Task: estimate the r²SCAN on rescaled PBEsol geometries result for an unsupported nanowire of diameter 2.11 nm with its axis along [100], made of CoAl (Pm-3m, no. 221) (one 88-atom Al44Co44 unit per period, alternative magnetic configuration with atomic moments totaling 13.25 μB, the largest 1.78 μB).
Answer: energy per 88-atom cell relative to the spin state with moments of up to 1.71 μB summing to 10.59 μB 0.447 eV